Compound; Symmetry; Case; experiment; Method; Remark; Formation energy [eV per atom]
Al2Ga2Se3STe2; Cm; 1/1 SL; -; PBEsol; -; -0.6
TiAu2; I4/mmm; -; -; r²SCAN; -; -0.5
Zr6Si2BC; C2/m; 1 + 1 superlattice; -; r2SCAN-L; doubtful: it includes the strain energy of another functional's geometry; -0.7
YInCO; P63mc; -; -; r²SCAN; -; -1.4
intermetallic W2Rh4CuNi; P4/nmm; 2/2 SL; -; PBEsol; -; -0.2
intermetallic CaCuBi; F-43m; -; -; RPA@r2SCAN; -; -0.6
intermetallic VCrPt2; P4/mmm; 1/1 SL; -; TM; -; -0.3
D019 Ti3Al; -; -; formation enthalpy -100.4 kJ/mol (300 K); HSE06; doubtful: it includes the strain energy of another functional's geometry; -0.3
Sc3InSe3S3; R3; 1/1 SL; -; AM05; doubtful: it includes the strain energy of another functional's geometry; -1.5
intermetallic MoV4; I4/m; -; -; WC; doubtful: it includes the strain energy of another functional's geometry; -0.1
YLu; P-6m2; 1 + 1 superlattice; -; PBEsol; -; 0.0
beta-V2N; -; -; formation enthalpy -264.5 kJ/mol (298 K); LDA; -; -1.3